Computed values

magnesium selenide [R3m], under uniaxial strain of +1.6% in the [1-100] direction, other dimensions fixed by r2SCAN → E_strained − E_unstrained 1.538 meV atom⁻¹, axial stress under uniaxial loading (tensile positive) 1.204 GPa